Simulation summary

crystal	symmetry	functional	result
LuPt2Te6	P-3m1	r²SCAN	V/N 27.8 Å³/atom
LaRu2As2	I4/mmm	r²SCAN	E_f -0.86 eV per atom
Sn2P2Se6	R-3	r2SCAN+rVV10	E_f -0.26 eV per atom
ZnC5	P-3m1	r2SCAN+rVV10	V/N 10.1 Å³/atom